Simulation summary

B-ended aluminium diboride-structured ScB2(0001)/NiAl(110) interface by r²SCAN+rVV10 => work of separation W_sep 4.26 J m-2, work of adhesion (lesser of the work of separation and twice the metal surface energy) 4.00 J m-2, contact angle θ 0 °, interfacial distance 1.82 Å
BaGeO3(001)/PbS(100) heterojunction by r²SCAN+rVV10 with HSE06 band edges => valence-band edge of BaGeO3 above that of PbS -3.39 eV
NbAu2 contact on CdS(0001) by r²SCAN => energy per unit interface area 0.79 J m-2
I-42d ZnGeAs2(110) on P-4m2 Ga2AsP(100) [zincblende (110)] by r²SCAN+rVV10 with HSE06 band edges (remark: not checked against measurements) => valence-band edge of ZnGeAs2 above that of Ga2AsP 0.28 eV, conduction-band edge of ZnGeAs2 above that of Ga2AsP -0.46 eV
KAgO(110)/TiO2(101) [I41/amd] heterojunction by r²SCAN+rVV10 with HSE06 band edges => valence-band edge of KAgO above that of TiO2 0.06 eV, conduction-band edge of KAgO above that of TiO2 -0.57 eV
amorphous SiO2/largely crystalline HfO2 with an oxide layer of 75% Yb and 25% Ba by r²SCAN (remark: a learned potential made the glass) => threshold voltage shift -0.688 V, thickness increase 2.659 Å, energy difference ΔE per cation relative to the parent oxide crystal -0.295 eV
NiGe(101)/Ag3AsS4(010) interface by r²SCAN+rVV10 (remark: this method failed a lab check: work of separation) => work of separation W_sep 1.24 J m-2
Cr3Si contact on F-terminated diamond(110) by r²SCAN with HSE06 band edges (remark: this method failed its lab check) => Ec − EF at the interface 0.37 eV, EF − Ev at the interface 4.93 eV
Mg3P2(100)/InGaO3(11-20) interface by r²SCAN+rVV10 => work of separation W_sep 1.82 J m-2, closest atomic contact across the interface 1.94 Å, interface dipole Δ 1.44 eV
HfNi2Ga contact on CdS(0001) by r²SCAN with HSE06 band edges (remark: this method failed its lab check) => Ec − EF at the interface -0.37 eV, EF − Ev at the interface 2.53 eV
Sb in place of Si at the interface of SiO2 on Si(110), abrupt model, 1.59×10¹⁴ per cm² by r²SCAN (remark: a nearly equal site gives another shift; energies inside the oxide are probably several eV too high; an idealized interface; this method failed its lab check) => energy at the O site in bulk SiO2 relative to the main interface site 0.73 eV
molybdenum disilicide-structured WSi2(101)/Cu3Au(111) interface by r²SCAN+rVV10 => work of separation W_sep 2.92 J m-2, work of adhesion (lesser of the work of separation and twice the metal surface energy) 2.92 J m-2, contact angle θ 38 °, interfacial distance 1.77 Å
Co2FeSi(110)/AlSb(110) interface by r²SCAN+rVV10 => closest atomic contact across the interface 2.38 Å, interface dipole Δ 0.78 eV
F-43m ZnTe(110) on I-42d CdSnP2(110), fit 2 by r²SCAN+rVV10 with HSE06 band edges (remark: not checked against measurements) => valence-band edge of ZnTe above that of CdSnP2 0.24 eV, conduction-band edge of ZnTe above that of CdSnP2 1.07 eV
P63/mmc Zr(10-10) on Pmn21 Cu2MgSiSe4(110) by r²SCAN+rVV10 (remark: this method failed a lab check: work of separation) => work of separation W_sep 2.25 J m-2
β-Al1.5Ga0.5O3/β-Al0.5In0.25Ga1.25O3 on β-Al1.25In0.25Ga0.5O3(001) by a dielectric-dependent hybrid + SOC => conduction-band edge of β-Al0.5In0.25Ga1.25O3 above that of β-Al1.5Ga0.5O3 -1.139 eV, theoretical bandgap of β-Al1.5Ga0.5O3 6.751 eV, theoretical bandgap of β-Al0.5In0.25Ga1.25O3 5.242 eV
cubic ZnS(100)/Rh2O3(100) heterojunction by r²SCAN+rVV10 with HSE06 band edges => valence-band edge of ZnS above that of Rh2O3 -0.42 eV, conduction-band edge of ZnS above that of Rh2O3 0.42 eV
SnSe(100) [Pnma]/tetragonal BaTiO3(210) interface by r²SCAN+rVV10 => closest atomic contact across the interface 2.14 Å
MoB2(01-12)/LuVO4(100) interface by r²SCAN+rVV10 => closest atomic contact across the interface 1.44 Å, interface dipole Δ -0.59 eV
ilmenite-structured ZnTiO3(0001)/Ni(111) interface by r²SCAN+rVV10 (remark: this method failed a lab check: a work of adhesion's change between two substrates) => work of separation W_sep 1.25 J m-2, work of adhesion (lesser of the work of separation and twice the metal surface energy) 1.25 J m-2, contact angle θ 120 °
FeZn13 contact on InGaP2(001) by r²SCAN => energy per unit interface area 0.52 J m-2
Ca4Sb2O(001)/ZrSiO4(110) heterojunction by r²SCAN+rVV10 with HSE06 band edges => valence-band edge of Ca4Sb2O above that of ZrSiO4 5.46 eV, conduction-band edge of Ca4Sb2O above that of ZrSiO4 0.33 eV
1L α-In2Se3 (octahedral In down) contacted by VSe2 by r²SCAN+rVV10 with HSE06 band edges (remark: this method failed a lab check: a barrier's change between two contacts, against spectra) => Ec − EF at the interface 0.009 eV, EF − Ev at the interface 1.528 eV
Ru2Si contact on Si(001), with segregated Ca by r²SCAN => energy per unit interface area -0.47 J m-2